- 4H-SiC, Sc dopant on a Si site paired with a F dopant on a C site, 4H polytype, charge -1, spin 1/2, on the hexagonal site of Si and the quasi-cubic site of C, about Cs symmetry, nucleus: Si with 4 C at 1.88 to 1.90 Å, 5.18 Å from the atom with the most spin, mean of 2 alike: DD-PBE0 on HSE06 geometries (remark: the isotropic part lacks core polarization) isotropic HFCC of ²⁹Si -28.8 MHz, b(²⁹Si) (A∥ = a + 2b) -1.99 MHz
- zinc-blende Si0.5Ge0.5, Cr in an interstitial position, an ordered alloy, charge +1, spin 5/2, about Td symmetry, nucleus: Si with 4 Ge at 2.40 Å, 6.07 Å from the atom with the most spin, mean of 12 alike: PBEsol on HSE06 geometries (remark: the isotropic part lacks core polarization) isotropic HFCC of ²⁹Si -1.61 MHz, b(²⁹Si) (A∥ = a + 2b) -0.19 MHz
- Si-I, vacancy paired with a Bi substitutional, charge +1, spin 1, about Cs symmetry, nucleus: Si with 4 Si at 2.35 to 2.36 Å, 5.89 Å from the atom with the most spin, mean of 2 alike: hybrid DFT (HSE06) (remark: the ground state is unsure; the isotropic part lacks core polarization) isotropic HFCC of ²⁹Si -5.10 MHz, b(²⁹Si) (A∥ = a + 2b) -0.88 MHz
- beta-Si3N4, vanadium dopant on a Si site, charge -2, spin 3/2, about Cs symmetry, nucleus: Si with 4 N at 1.66 to 1.75 Å, 3.18 Å from the atom with the most spin, mean of 2 alike: r2SCAN on HSE06 geometries (remark: the isotropic part lacks core polarization) isotropic HFCC of ²⁹Si -16.9 MHz, b(²⁹Si) (A∥ = a + 2b) -0.68 MHz